First-principles data

orthorhombic TaCaK2As3 in Pnma, #62; r²SCAN; shear modulus: 11 GPa; Young's modulus: 28 GPa
orthorhombic Y3SiO5N in Cmc21, #36; r²SCAN; shear modulus: 75 GPa; Young's modulus: 193 GPa